Q: What does r2SCAN give for Sn_{Nb} in Nb3Rh intermetallic (Pm-3n, no. 223) (1 in 24)?
A: The lattice parameter a is 5.153 Å, the mean dopant–neighbour distance over the 14 closest atoms is 3.015 Å and the atomic volume change ΔΩ/Ω0 is 0.251 %.

Q: What does PBEsol give for the (100) surface of BaAuZnGa2 (I-4m2) (6.9 Å film)?
A: The surface energy γ is 0.82 J/m².

Task: estimate the rVV10 result for W3TaSe6Te2 (Pmm2, no. 25).
Answer: N(E) within ~0.4 eV of EF 0.282 states/eV per atom

Q: What does r2SCAN+D3(BJ)-ATM give for a sheet of Ca2HgBr6 (C2/m) (1 layer)?
A: The electron affinity (EA) is 4.67 eV.

Task: estimate the DD-r2SCANH result for Rh substituting for V in B-V2O5 (C2/c) (12.5% Rh) (remark: doubtful).
Answer: calculated largest energy gap near the Fermi level 1.174 eV
Experiment gives undoped V2O5 (Pmmn) a band gap of 2.2 eV (indirect).

Task: estimate the rev-vdW-DF2 result for a (0 1 0)-oriented surface of YSeO3F (P2_1/m, no. 11) (10.5 Å film) (remark: doubtful: it includes the strain energy of another functional's geometry).
Answer: surface energy γ 0.54 J/m²

Task: estimate the HSE06 result for Ir substituting for Co (site 1 of 3) in RhCo7 (P-6m2) (1 in 21) (remark: doubtful: the cell isn't fully relaxed).
Answer: N(E) within ~0.4 eV of EF 0.350 states/eV per atom, spin polarization near the Fermi level -44.06 %, net magnetic moment of the simulation cell (spin only) 44.41 μ_B and largest local spin magnetic moment μ_spin 2.237 μ_B

Q: What does MACE-MPA-0 (machine-learned potential) give for a (1 1 0)-oriented surface of MgTb intermetallic (Pm-3m, no. 221) (8.0 Å film)?
A: The surface energy γ is 0.83 J/m².

Q: What does HSE06 give for a (0 0 1)-oriented surface of HfCs2Cl4Br2 (C2/m, no. 12) (12.2 Å film)?
A: The calculated smallest valence-to-conduction band gap at the same k-point is 5.107 eV.

Q: What does M06-SX give for Te_{i}× in PdLi2TeO6 (R3, no. 146) (40-atom cell)?
A: The calculated largest energy gap near the Fermi level is 2.464 eV and the calculated occupied-unoccupied gap is 2.464 eV.

Task: estimate the r2SCAN result for K_{Mo} (site 1 of 2) in MoN (molybdenum nitride) (P6_3/mmc, no. 194) (1 in 16).
Answer: N(E) within ~0.4 eV of EF 0.368 states/eV per atom

Q: What does LDA give for a (0 0 1)-oriented surface of SrAg2Te2 (strontium silver telluride) (C2/c, no. 15) (10.1 Å film)?
A: The electron affinity (EA) is 3.32 eV.